First-principles data

HSE06 on r2SCAN geometries gives Be-doped Si (Fd-3m, 3.9×10²⁰ cm⁻³, 0.781 at.% substitutional Be) (periodically doped with neutral impurities, r2SCAN cell parameters from before doping, excluding SOC) (remark: not checked against measurements) a Fermi-surface spectral weight of the unfolded band of 60 %, a Be-derived fraction of the band at the Fermi level EF of 7.0 % and a contribution of the replaced host atom to the band at the Fermi surface before doping of 0.8 %.
GGA-PBEsol predicts that the band of the Al-O stretch of O bonded to Al, In and Zn (mixed with the skeletal bend at Al bonded to Cl and three O; Zn-O stretch of O bonded to Al, In and Zn; the lower in wavenumber of 2 such; one mode per cell) at the reacting site after the step O-H* + O-AlCl2* → (O)2AlCl* + HCl (earlier: AlCl3 monomer binds at O-H and loses Cl as HCl) on amorphous InGaZnO4 surface model (OH coverage = 6.9 nm⁻²) (simulation cell of 1.2 nm²) (remark: such values missed their lab check in r2SCAN+rVV10; one small patch, and a learned potential made the glass; other bonds also changed, which the equation doesn't show; the product may have lower forms) has a band position (harmonic approximation) of 585 cm-1.